{"compound": "InGaZnO4 in the amorphous state", "system": "O atom (of a hydroxyl; neighbours Ga at 2.11 Å (which has 5 O), Zn at 2.11 Å (6 O), In at 2.19 Å (5 O); H at 0.969 Å; 0.97 Å from the defect) at interstitial H (charge +1; as a hydroxyl; nearest metals Ga at 2.6 Å, In at 2.6 Å, Zn at 2.6 Å, Zn at 2.9 Å and Ga at 3.2 Å)", "method": "LAK ΔSCF on r2SCAN geometries", "remark": "a learned potential made the glass; includes a lasting rearrangement of the glass; without the cell's charged background, about 0.2 eV higher per unit of positive charge", "core-level O 1s binding-energy shift (relative to its element's mean in the defect-free film) [eV]": 1.54}